First-principles data

crystal	symmetry	theory	result
AsPd2Se3	C2/m	DFT (r2SCAN)	nearest-neighbour Pd–Se distance 2.48 Å; nearest-neighbour Pd–As distance 2.54 Å
K2LaCdF8	Pmmm	DFT (r2SCAN)	minimum F–F interatomic distance 1.98 Å; nearest-neighbour Cd–F distance 2.27 Å; nearest-neighbour La–F distance 2.43 Å; nearest-neighbour K–F distance 2.59 Å
La-Ir-Pd compound La3IrPd	C2/m	DFT (r2SCAN)	nearest-neighbour La–Ir distance 2.83 Å; nearest-neighbour La–Pd distance 2.97 Å
Ag-In-Sn compound Ag2In6Sn	C2/m	DFT (r2SCAN)	nearest-neighbour Ag–In distance 2.83 Å; nearest-neighbour In–Sn distance 3.04 Å
lanthanum nickel iridium silicide La2NiIr4Si3	P-4m2	DFT (r2SCAN)	nearest-neighbour Ir–Si distance 2.44 Å; nearest-neighbour Ni–Ir distance 2.47 Å; nearest-neighbour La–Ir distance 3.15 Å
magnesium scandium sulfide MgSc3S4	I4/mmm	DFT (r2SCAN)	nearest-neighbour Mg–S distance 2.53 Å; nearest-neighbour Sc–S distance 2.60 Å
Ca4SSb2	I4/mmm	r²SCAN+rVV10	nearest-neighbour Ca–S distance 2.56 Å; nearest-neighbour Ca–Sb distance 3.09 Å
manganese iron arsenide Mn2FeAs2	Ibam	DFT (r2SCAN)	nearest-neighbour Fe–As distance 2.46 Å; nearest-neighbour Mn–As distance 2.60 Å
Zr	Ibam	DFT (r2SCAN)	minimum Zr–Zr interatomic distance 2.98 Å
HfFeRhGa	F-43m	DFT (r2SCAN)	nearest-neighbour Fe–Ga distance 2.66 Å; nearest-neighbour Hf–Fe distance 2.66 Å; nearest-neighbour Hf–Rh distance 2.66 Å
KTl2NiBr6	P21/c	r²SCAN+U+rVV10	nearest-neighbour Ni–Br distance 2.53 Å; nearest-neighbour Tl–Br distance 3.05 Å; nearest-neighbour K–Br distance 3.14 Å
Li8AuCd3	Cm	DFT (r2SCAN)	nearest-neighbour Li–Au distance 2.73 Å; minimum Li–Li interatomic distance 2.80 Å; nearest-neighbour Li–Cd distance 2.87 Å
calcium palladium silicide CaPdSi	Pnma	DFT (r2SCAN)	nearest-neighbour Pd–Si distance 2.53 Å; nearest-neighbour Ca–Pd distance 2.98 Å
lanthanum copper indium germanide La3CuIn3Ge2	P-62m	DFT (r2SCAN)	nearest-neighbour Cu–In distance 2.85 Å; nearest-neighbour In–Ge distance 2.99 Å; nearest-neighbour La–Cu distance 3.07 Å
thallium aluminum chromium oxide TlAlCr2O8	C2/m	DFT (r2SCAN)	nearest-neighbour Cr–O distance 1.60 Å; nearest-neighbour Al–O distance 1.88 Å; nearest-neighbour Tl–O distance 2.87 Å
C6H7N3O	C2/c	r²SCAN+rVV10	nearest-neighbour H–N distance 1.02 Å; nearest-neighbour C–H distance 1.08 Å; nearest-neighbour C–O distance 1.24 Å; nearest-neighbour C–N distance 1.34 Å
rubidium thallium strontium iodide RbTlSr2I6	R3	r²SCAN+rVV10	nearest-neighbour Sr–I distance 3.24 Å; nearest-neighbour Tl–I distance 3.51 Å; nearest-neighbour Rb–I distance 3.58 Å
AgHg(BF4)F2	P1	r²SCAN+rVV10	nearest-neighbour B–F distance 1.39 Å; nearest-neighbour Hg–F distance 1.98 Å; nearest-neighbour Ag–F distance 2.32 Å
Sr-Pd-Cu compound SrPdCu	Imma	DFT (r2SCAN)	minimum Cu–Cu interatomic distance 2.64 Å; nearest-neighbour Pd–Cu distance 2.74 Å; nearest-neighbour Sr–Pd distance 3.15 Å
C24H30Ho2O18P6	P-1	r²SCAN+rVV10	nearest-neighbour H–O distance 0.99 Å; nearest-neighbour H–C distance 1.08 Å; minimum C–C interatomic distance 1.39 Å; nearest-neighbour P–O distance 1.51 Å; nearest-neighbour Ho–O distance 2.17 Å
Ga11NO15	P1	DFT (r2SCAN)	nearest-neighbour Ga–O distance 1.82 Å; nearest-neighbour Ga–N distance 1.87 Å
Pd4CuIn3	P4/mmm	DFT (r2SCAN)	nearest-neighbour Pd–Cu distance 2.67 Å; nearest-neighbour Pd–In distance 2.76 Å
Cr-Fe-Rh compound CrFe2Rh	Pmm2	DFT (r2SCAN)	nearest-neighbour Cr–Fe distance 2.56 Å; minimum Fe–Fe interatomic distance 2.57 Å; nearest-neighbour Fe–Rh distance 2.59 Å
AgNi2O4	R-3m	r²SCAN+U	nearest-neighbour Ni–O distance 1.89 Å; nearest-neighbour Ag–O distance 2.12 Å